CrRu5Si4 in P4/mmm
functional: DFT-HSE06
remark: not the ground state
net magnetization: 0.27 μB/atom

Ga₂Mn₃Si in Cmmm
functional: DFT (LDA)
net magnetization: 1.10 μB/atom

VPtTe4 in P2/m
functional: rev-vdW-DF2
net magnetization: 0.26 μB/atom

FeGa₂Pt in P4/mmm
functional: DFT-PBEsol
net magnetization: 0.11 μB/atom